First-principles data

| compound | symmetry | system | functional | remark | result |
|---|---|---|---|---|---|
| Si5C | I-4m2, No. 119 | - | PBEsol | - | cell length a 3.566 Å; unit-cell parameter c 15.39 Å |
| PdAu | P2/m, No. 10 | (001) surface plane, film 11.5 angstroms in thickness | PBE | doubtful | density of states within about 0.2 eV of the Fermi energy 0.717 states/eV per atom |